Computed values

crystal, space group, case, method, remark, result
cubic ordered Ba0.25Sr0.75Po, Pm-3m, -, HSE, -, θD from the mean sound velocity 163.3 K
hexagonal As3K2Mo3, P-6m2, "Mo_i×, 32 atoms/cell", r²SCAN, -, max. displacement of host atoms 0.532 Å
TiIrPt, P63/mmc, -, GGA-PBEsol, -, lowest zone-center optical phonon frequency (negative if imaginary) 77.00 cm-1
hexagonal AlMgZr, P-62m, -, GAM, -, average DOS within approximately ±0.4 eV of the Fermi level 0.536 states/eV per atom
PbSnSSe, Cm, "neutral S-on-Sn antisite (site 1 of 2), 36-atom cell", HSE, -, theoretical largest eigenvalue gap in the neighborhood of the Fermi level 0.478 eV; theoretical ε(lowest unoccupied) − ε(highest occupied) 0.000 eV
monoclinic C6NbTi5, C2/m, -, GGA-PBEsol, -, lowest zone-center optical phonon frequency (negative if imaginary) 233.1 cm-1
monoclinic SrN (strontium mononitride), C2/m, "(001)-oriented surface, slab thickness = 6.6 Å", HISS, doubtful, theoretical smallest direct gap 0.490 eV
tetragonal Cu3Ga3Se8Si, P-4, "Mn_Cu (site 2 of 2), 1 out of 6", GGA-PBEsol, -, net spin magnetization integrated over the cell 4.077 Bohr magnetons; maximum atom-resolved spin moment 3.691 Bohr magnetons
trigonal AlHfNiPd, P-3m1, -, GGA-PBEsol, -, theoretical band gap 0.00 eV
monoclinic As6Mg4NbSb, Cm, -, r²SCAN, -, strong-absorption onset (α = 10 μm⁻¹) 1.621 eV; reflectance R at λ = 589 nm 36.80 %; n at 589 nm 3.523; extinction coefficient k at 589 nm 1.356; n at 193 nm 1.600; extinction coefficient k at 193 nm 2.014
stannite Cu2GeHgS4, -, "Ti_Hg, 1 out of 5", r2SCANh, -, theoretical ε(lowest unoccupied) − ε(highest occupied) 0.675 eV
O3-LiMoO2, -, "(10-10)-oriented surface, slab thickness = 6.4 Å", HSE, -, theoretical band gap 0.00 eV
monoclinic MoSe6TaW, Cm, -, DFT-LDA, -, average DOS within approximately ±0.2 eV of the Fermi level 0.393 states/eV per atom
CoRu4, -, "(0001) film, ≈11-Å-thick layer, film plane {111} in the underlying cubic frame, outermost Ru exchanged for Fe", PBEsol+SOC, -, average DOS within approximately ±0.2 eV of the Fermi level 1.764 states/eV per atom; maximum atom-resolved spin moment 2.472 Bohr magnetons; largest orbital moment magnitude on any atom 0.089 Bohr magnetons
Sc3GaO, P63/mmc, "(10-10) surface, 5.3 Å film", HSEsol, -, theoretical band gap 0.00 eV
tetragonal Ag5Cu4, I4mm, "V_Ag× (site 1 of 5), 36 atoms/cell", HSE12, -, average DOS within approximately ±0.4 eV of the Fermi level 0.221 states/eV per atom